Simulation summary

MoCl5 adsorbed on a full inhibitor layer of butanethiol (bound by BuSH → C4H9* + S* + ½ H2; 2.7 per nm²), less one molecule per cell, on W(110) (clean surface) (1.48 nm² surface unit cell, gas-phase pressure of 10 Pa) was studied in transition-state theory on rev-vdW-DF2//r²SCAN+rVV10 (remark: not checked against measurements; with estimated vibrations), where its log10 of the equilibrium site occupancy (fraction of sites) by the intact molecule at 400 °C, neglecting reactions equals 0.0.

MoCl5 adsorbed on a full inhibitor layer of pyridine (bound by pyridine → pyridine*; 2.5 per nm²) on Ru(0001) (clean surface) (1.57 nm² surface unit cell, gas-phase pressure of 10 Pa) was studied in transition-state theory on optB88-vdW//r²SCAN+rVV10 (remark: not checked against measurements; with estimated vibrations), where its log10 of the equilibrium site occupancy (fraction of sites) by the intact molecule at 400 °C, neglecting reactions equals -2.8.

Within transition-state theory on rev-vdW-DF2//r²SCAN+rVV10, bis(ethylcyclopentadienyl)ruthenium adsorbed on a full inhibitor layer of dichlorodimethylsilane (bound by SiMe2Cl2 + H* → SiC2H6Cl* + HCl; 2.8 per nm²) on amorphous SiO$_{2}$ with 4.1 OH/nm² (1.45 nm² surface unit cell, gas-phase pressure of 10 Pa) (remark: not checked against measurements; one patch of a glass that a learned potential made; the slab has a lower form; with estimated vibrations) is found to have a log10 of the equilibrium site occupancy (fraction of sites) by the intact molecule at 250 °C, neglecting reactions of -9.8.

(dimethylamino)trimethylsilane adsorbed on Si(110), with one H on each top Si atom (1.25 nm² cell, gas at 10 Pa) was studied in transition-state theory on ωB97M-V//r²SCAN+rVV10 (remark: not checked against measurements), where its log10 of the equilibrium site occupancy (fraction of sites) by the intact molecule at 250 °C, neglecting reactions equals -8.4.

Tricarbonyl(trimethylenemethane)ruthenium adsorbed on a full inhibitor layer of CF3COOH (bound by CF3COOH → C2O2F3* + ½ H2; 6.1 per nm²), less one molecule per cell, on bare Cu(111) (1.48 nm² cell, gas at 10 Pa) was studied in transition-state theory on r²SCAN+rVV10 (remark: not checked against measurements; with estimated vibrations), where its log10 of the equilibrium site occupancy (fraction of sites) by the intact molecule at 250 °C, neglecting reactions equals -8.1.

Within transition-state theory on ωB97M-V//r²SCAN+rVV10, tetrakis(tert-butoxo)hafnium adsorbed on a-WO$_{3}$ surface (4.1 OH nm⁻²) representing the native oxide of tungsten (1.46 nm² surface unit cell, gas-phase pressure of 10 Pa) (remark: not checked against measurements; one patch of a glass that a learned potential made) is found to have a log10 of the equilibrium site occupancy (fraction of sites) by the intact molecule at 250 °C, neglecting reactions of -2.9.

Within transition-state theory on HSE06-D3(BJ)//r²SCAN+rVV10, (dimethylamino)trimethylsilane adsorbed on amorphous HfO$_{2}$ with 6.7 OH/nm² (1.19 nm² surface unit cell, gas-phase pressure of 10 Pa) (remark: not checked against measurements; one patch of a glass that a learned potential made) is found to have a log10 of the equilibrium site occupancy (fraction of sites) by the intact molecule at 250 °C, neglecting reactions of -4.1.

Within transition-state theory on r²SCAN+rVV10, TaCl5 adsorbed on a full inhibitor layer of (dimethylamino)trimethylsilane (bound by SiMe3(NMe2) → SiC5H14N* + ½ H2; 2.0 per nm²), less one molecule per cell, on Mo(110) (clean surface) (1.54 nm² surface unit cell, gas-phase pressure of 10 Pa) (remark: not checked against measurements; with estimated vibrations) is found to have a log10 of the equilibrium site occupancy (fraction of sites) by the intact molecule at 400 °C, neglecting reactions of 0.0.

HfCl4 adsorbed on a full inhibitor layer of (dimethylamino)trimethylsilane (bound by SiMe3(NMe2) + H* → SiC3H9* + C2H7N; 2.0 per nm²), less one molecule per cell, on β-Si$_{3}$N$_{4}$(0001) with 6.0 OH/nm² and 6.0 NH/nm² (1.50 nm² surface unit cell, gas-phase pressure of 10 Pa) was studied in transition-state theory on r²SCAN+rVV10 (remark: not checked against measurements; the slab has a lower form; with estimated vibrations), where its log10 of the equilibrium site occupancy (fraction of sites) by the intact molecule at 250 °C, neglecting reactions equals 0.0.

Within transition-state theory on ωB97M-V//r²SCAN+rVV10, H2O adsorbed on a full inhibitor layer of acetic acid (bound by AcOH + OH* → C2H3O2* + H2O; 4.1 per nm²) on amorphous TiO$_{2}$ with 4.1 OH/nm² (1.46 nm² surface unit cell, gas-phase pressure of 10 Pa) (remark: r2SCAN+rVV10 missed its lab check on layers' densities and losses; includes a rearrangement of the surface; one patch of a glass that a learned potential made) is found to have a log10 of the equilibrium site occupancy (fraction of sites) by the intact molecule at 250 °C, neglecting reactions of -7.9.

MoO2Cl2 adsorbed on a full inhibitor layer of 1,3-diisopropylimidazol-2-ylidene (bound by IiPr → IiPr*; 0.9 per nm²) on amorphous Al$_{2}$O$_{3}$ with 7.2 OH/nm² (1.11 nm² surface unit cell, gas-phase pressure of 10 Pa) was studied in transition-state theory on r²SCAN+rVV10 (remark: not checked against measurements; one patch of a glass that a learned potential made; the slab has a lower form; with estimated vibrations), where its log10 of the equilibrium site occupancy (fraction of sites) by the intact molecule at 400 °C, neglecting reactions equals -0.4.

Tricarbonyl(trimethylenemethane)ruthenium adsorbed on a full inhibitor layer of butanethiol (bound by BuSH → C4H9S* + H*; 5.1 per nm²) on bare C54 TiSi$_{2}$(001) surface (1.57 nm² surface unit cell, gas-phase pressure of 10 Pa) was studied in transition-state theory on optB88-vdW//r²SCAN+rVV10 (remark: not checked against measurements; the slab has a lower form; with estimated vibrations), where its log10 of the equilibrium site occupancy (fraction of sites) by the intact molecule at 250 °C, neglecting reactions equals -9.1.

Mo(CO)6 adsorbed on Si$_{0.5}$Ge$_{0.5}$(100)-(2×1) with the dangling bond of each dimer atom saturated by one H (1.22 nm² surface unit cell, gas-phase pressure of 10 Pa) was studied in transition-state theory on ωB97M-V//r²SCAN+rVV10 (remark: not checked against measurements; one random arrangement of the alloy), where its log10 of the equilibrium site occupancy (fraction of sites) by the intact molecule at 250 °C, neglecting reactions equals -8.5.

Within transition-state theory on optB88-vdW//r²SCAN+rVV10, tricarbonyl(trimethylenemethane)ruthenium adsorbed on a full inhibitor layer of acetylacetone (enol) (bound by Hacac + OH* → C5H7O2* + H2O; 3.1 per nm²), less one molecule per cell, on amorphous Ta$_{2}$O$_{5}$ with 4.7 OH/nm² (1.27 nm² surface unit cell, gas-phase pressure of 10 Pa) (remark: not checked against measurements; one patch of a glass that a learned potential made; the slab has a lower form; with estimated vibrations) is found to have a log10 of the equilibrium site occupancy (fraction of sites) by the intact molecule at 250 °C, neglecting reactions of -4.1.

Tricarbonyl(2,3-dimethylbutadiene)ruthenium adsorbed on a full inhibitor layer of bis(dimethylamino)dimethylsilane (bound by SiMe2(NMe2)2 → SiC4H12N* + C2H6N*; 1.1 per nm²), less one molecule per cell, on pristine (100) surface of TiN (1.78 nm² surface unit cell, gas-phase pressure of 10 Pa) was studied in transition-state theory on rev-vdW-DF2//r²SCAN+rVV10 (remark: not checked against measurements; with estimated vibrations), where its log10 of the equilibrium site occupancy (fraction of sites) by the intact molecule at 250 °C, neglecting reactions equals -4.8.

HfCl4 adsorbed on a full inhibitor layer of bis(dimethylamino)dimethylsilane (bound by SiMe2(NMe2)2 + H* → SiC4H12N* + C2H7N; 2.3 per nm²) on hydroxylated monoclinic ZrO2(-111), with 4.5 bridging OH per nm² (1.33 nm² cell, gas at 10 Pa) was studied in transition-state theory on rev-vdW-DF2//r²SCAN+rVV10 (remark: not checked against measurements; the reference layer relaxed to a lower form; with estimated vibrations), where its log10 of the equilibrium site occupancy (fraction of sites) by the intact molecule at 250 °C, neglecting reactions equals -10.5.

Within transition-state theory on HSE06-D3(BJ)//r²SCAN+rVV10, butanethiol adsorbed on hydroxylated hexagonal La$_{2}$O$_{3}$(0001) slab with a surface OH concentration of 10.0 nm⁻² (1.20 nm² surface unit cell, gas-phase pressure of 10 Pa) (remark: not checked against measurements; includes a rearrangement of the surface; the slab has a lower form; the surface has many forms, and lower ones may exist) is found to have a log10 of the equilibrium site occupancy (fraction of sites) by the intact molecule at 250 °C, neglecting reactions of -4.5.

Within transition-state theory on rev-vdW-DF2//r²SCAN+rVV10, SnCl4 adsorbed on Ge(100)-(2×1):H with one H per dimer atom (1.28 nm² surface unit cell, gas-phase pressure of 10 Pa) (remark: not checked against measurements) is found to have a log10 of the equilibrium site occupancy (fraction of sites) by the intact molecule at 250 °C, neglecting reactions of -9.3.